DFT results

Q: What does r²SCAN+rVV10 give for single Zr atom on free-standing graphene with a six-atom vacancy (one ring removed) whose 6 edge atoms are each terminated by one H (in its adsorbed configuration) (remark: this method missed its lab check)?
A: The distance from the sheet's mid-plane is 1.80 Å.

Q: What does r²SCAN+rVV10 give for a lone gold (Au) atom on free-standing pristine monolayer h-BN, lattice stretched 4% in both in-plane directions (in its adsorbed configuration) (remark: this method missed its lab check)?
A: The distance from the sheet's mid-plane is 2.35 Å.

Q: What does r²SCAN+rVV10 give for one Ga atom on free-standing nanoporous graphene with a pore made by removing one carbon hexagon, its 6 rim atoms replaced by N (saddle-point geometry for through-sheet diffusion)?
A: The distance from the sheet's mid-plane is 0.00 Å, the QB(Ga) is 0.78 e, the Hirshfeld atomic spin moment, Ga is 0.00 μB, the M_tot is 0 μB, the shortest Ga-N distance is 2.57 Å and the energy required to deform the sheet is 0.04 eV.

Task: estimate the rev-vdW-DF2 result for single Pt atom on freestanding 1H-phase NbS2 monolayer with two S vacancies on opposite faces at nearest sites (in its adsorbed configuration) (remark: the same calculation in r2SCAN+rVV10 missed its lab check).
Answer: distance from the sheet's mid-plane 1.25 Å

Q: What does r²SCAN+rVV10 give for lone W atom on a substrate-free h-BN monolayer with a four-atom hole left by taking out one B and its three nearest neighbours (in its adsorbed configuration) (remark: this method missed its lab check)?
A: The distance from the sheet's mid-plane is 0.07 Å.

Q: What does r²SCAN+rVV10 give for one Li atom on suspended graphene with a tetravacancy of one C and its three nearest neighbours, mono-H-terminated at all 6 rim atoms (saddle-point geometry for through-sheet diffusion)?
A: The distance from the sheet's mid-plane is 0.00 Å, the QB(Li) is 0.91 e, the Hirshfeld atomic spin moment, Li is 0.01 μB, the M_tot is 1 μB, the shortest Li-H distance is 1.83 Å and the shortest Li-C distance is 2.19 Å.

Task: estimate the r²SCAN+rVV10 result for one He atom on free-standing graphene with a ten-atom hole (two fused rings) whose 8 rim atoms each carry one H (TS geometry for crossing the membrane).
Answer: distance from the midplane of the sheet 0.00 Å, in-plane radial distance r from the defect center 0.00 Å, Bader effective charge of He -0.01 e, shortest distance between the guest He and the H atoms of the sheet 2.16 Å, enlargement of the opening, measured as the mean in-plane movement of the guest's nearest neighbours away from it 0.01 Å and max. atomic displacement (sheet) 0.03 Å

Q: What does r²SCAN+rVV10 give for one rhenium atom on a suspended hexagonal BN single layer containing a double vacancy (in its adsorbed configuration) (remark: this method missed its lab check)?
A: The distance from the sheet's mid-plane is 0.89 Å.

Task: estimate the r²SCAN+rVV10 result for one Sb atom on free-standing nanoporous graphene with a pore made by removing one carbon hexagon, its 6 rim atoms replaced by O (saddle-point geometry for through-sheet diffusion).
Answer: distance from the sheet's mid-plane 2.41 Å, QB(Sb) 0.48 e, Hirshfeld atomic spin moment, Sb 1.52 μB, M_tot 1 μB, shortest Sb-C distance 2.14 Å and energy required to deform the sheet 3.06 eV

Task: estimate the r²SCAN+rVV10 result for lone Ta atom on a substrate-free h-BN monolayer with a four-atom hole left by taking out one B and its three nearest neighbours (in its adsorbed configuration) (remark: this method missed its lab check).
Answer: distance from the sheet's mid-plane 0.23 Å

Task: estimate the r²SCAN+rVV10 result for one cobalt atom on an unsupported 1T-HfS2 monolayer with two sulfur vacancies, one on each side, at the closest possible distance (in its adsorbed configuration) (remark: this method missed its lab check).
Answer: distance from the sheet's mid-plane 1.01 Å

Task: estimate the r²SCAN+rVV10 result for single Rh atom on freestanding 1H-phase WS2 monolayer with two S vacancies on opposite faces at nearest sites (in its adsorbed configuration) (remark: this method missed its lab check).
Answer: distance from the sheet's mid-plane 1.96 Å

Q: What does r²SCAN+rVV10 give for Ag adatom on free-standing 1H-MoS2 monolayer with a Mo monovacancy (in its adsorbed configuration) (remark: this method missed its lab check)?
A: The distance from the sheet's mid-plane is 0.32 Å.

Q: What does rev-vdW-DF2 give for single In atom on freestanding 1H-phase TaS2 monolayer with two S vacancies on opposite faces at nearest sites (in its adsorbed configuration) (remark: the same calculation in r2SCAN+rVV10 missed its lab check)?
A: The distance from the sheet's mid-plane is 2.99 Å.

Task: estimate the r²SCAN+rVV10 result for one In atom on free-standing graphene with a trivacancy (at its deepest site).
Answer: distance from the sheet's mid-plane 0.16 Å, QB(In) 1.34 e, Hirshfeld atomic spin moment, In 0.13 μB, M_tot 3 μB and shortest In-C distance 2.03 Å

Q: What does r²SCAN+rVV10 give for one Au atom on free-standing monolayer 1T-ZrS2 with two S vacancies, one in each face and as close as they can be (where it lands) (remark: this method missed its lab check)?
A: The distance from the sheet's mid-plane is 1.56 Å.

Task: estimate the r²SCAN+rVV10 result for Na adatom on free-standing single-layer hexagonal BN with a four-atom vacancy (one N plus its three nearest neighbours) and 6 O-substituted rim atoms (in its adsorbed configuration) (remark: this method missed its lab check).
Answer: distance from the sheet's mid-plane 0.01 Å

Task: estimate the r²SCAN+rVV10 result for one vanadium atom on an unsupported 1T-SnS2 monolayer with two sulfur vacancies, one on each side, at the closest possible distance (saddle-point geometry for through-sheet diffusion).
Answer: distance from the sheet's mid-plane 1.49 Å, QB(V) 1.07 e, Hirshfeld atomic spin moment, V 2.59 μB, M_tot 3 μB, shortest V-S distance 2.31 Å and shortest V-Sn distance 2.75 Å

Task: estimate the r²SCAN+rVV10 result for one Ni atom on a perfect, vacancy-free 1H-WSe2 ML sheet (freestanding) (saddle-point geometry for through-sheet diffusion).
Answer: distance from the sheet's mid-plane 0.00 Å, QB(Ni) -0.03 e, Hirshfeld atomic spin moment, Ni 0.00 μB, M_tot 0 μB, shortest Ni-W distance 2.25 Å and shortest Ni-Se distance 2.52 Å

Task: estimate the r²SCAN+rVV10 result for one cobalt atom on an unsupported 1T-SnS2 monolayer with two sulfur vacancies, one on each side, at the closest possible distance (in its adsorbed configuration) (remark: this method missed its lab check).
Answer: distance from the sheet's mid-plane 0.85 Å

Q: What does r²SCAN+rVV10 give for a single Na atom on free-standing graphene with a single C vacancy (biaxial tension, 2%) (saddle-point geometry for through-sheet diffusion) (remark: the saddle is unconfirmed)?
A: The distance from the sheet's mid-plane is 0.02 Å, the QB(Na) is 0.81 e, the Hirshfeld atomic spin moment, Na is 0.08 μB, the M_tot is 1 μB, the shortest Na-C distance is 1.95 Å and the energy required to deform the sheet is 3.06 eV.

Q: What does r²SCAN+rVV10 give for one He atom + pristine 1L-WS2 (1H phase, no substrate) (TS geometry for crossing the membrane)?
A: The distance from the midplane of the sheet is 0.52 Å, the Bader effective charge of He is -0.10 e, the shortest distance between the guest He and the W atoms of the sheet is 1.73 Å, the enlargement of the opening, measured as the mean in-plane movement of the guest's nearest neighbours away from it is 0.17 Å, the max. atomic displacement (sheet) is 0.19 Å and the host-sheet strain energy E_strain is 1.18 eV.

Q: What does r²SCAN+rVV10 give for one In atom on a perfect, vacancy-free 1H-WSe2 ML sheet (freestanding) (in its adsorbed configuration) (remark: this method missed its lab check)?
A: The distance from the sheet's mid-plane is 3.89 Å.

Task: estimate the r²SCAN+rVV10 result for one Fe atom on a perfect, vacancy-free 1T-PtSe2 ML sheet (freestanding) (in its adsorbed configuration) (remark: this method missed its lab check).
Answer: distance from the sheet's mid-plane 2.69 Å

Q: What does r²SCAN+rVV10 give for an Bi atom adsorbed on divacancy-defective free-standing graphene (saddle-point geometry for through-sheet diffusion)?
A: The distance from the sheet's mid-plane is 0.00 Å, the QB(Bi) is 1.31 e, the Hirshfeld atomic spin moment, Bi is 0.20 μB, the M_tot is 1 μB, the shortest Bi-C distance is 2.08 Å and the energy required to deform the sheet is 3.93 eV.

Q: What does rev-vdW-DF2 give for one Ti atom on a perfect, vacancy-free 1H-NbS2 ML sheet (freestanding) (saddle-point geometry for through-sheet diffusion)?
A: The distance from the sheet's mid-plane is 0.96 Å, the QB(Ti) is 1.45 e, the Hirshfeld atomic spin moment, Ti is 0.00 μB, the M_tot is 0 μB, the shortest Ti-S distance is 2.24 Å and the shortest Ti-Nb distance is 2.67 Å.

Task: estimate the r²SCAN+rVV10 result for Y adatom on free-standing single-layer hexagonal BN with a four-atom vacancy (one N plus its three nearest neighbours) and 6 O-substituted rim atoms (saddle-point geometry for through-sheet diffusion).
Answer: distance from the sheet's mid-plane 0.07 Å, QB(Y) 1.33 e, Hirshfeld atomic spin moment, Y 0.26 μB, M_tot 1 μB, shortest Y-O distance 2.37 Å and shortest Y-B distance 2.84 Å

Task: estimate the r²SCAN+rVV10 result for one Al atom on free-standing 1H-MoS2 single layer with one column of S (upper and lower) substituted by O (in its adsorbed configuration) (remark: this method missed its lab check).
Answer: distance from the sheet's mid-plane 2.92 Å

Task: estimate the r²SCAN+rVV10 result for lone Mg atom on a substrate-free h-BN monolayer with a four-atom hole left by taking out one N and its three nearest neighbours (in its adsorbed configuration) (remark: this method missed its lab check).
Answer: distance from the sheet's mid-plane 0.00 Å

Task: estimate the r²SCAN+rVV10 result for one Al atom on free-standing pristine monolayer 1H-MoTe2 (where it lands) (remark: this method missed its lab check).
Answer: distance from the sheet's mid-plane 3.65 Å

Task: estimate the r²SCAN+rVV10 result for one Pt atom on a perfect InSe monolayer without a substrate (at its most stable site).
Answer: distance from the sheet's mid-plane 0.01 Å, QB(Pt) -1.16 e, Hirshfeld atomic spin moment, Pt 0.00 μB, M_tot 0 μB and shortest Pt-In distance 2.65 Å

Q: What does r²SCAN+rVV10 give for one Ni atom on a perfect, vacancy-free 1H-WS2 ML sheet (freestanding) (saddle-point geometry for through-sheet diffusion)?
A: The distance from the sheet's mid-plane is 0.00 Å, the QB(Ni) is 0.12 e, the Hirshfeld atomic spin moment, Ni is 0.00 μB, the M_tot is 0 μB, the shortest Ni-W distance is 2.19 Å and the shortest Ni-S distance is 2.41 Å.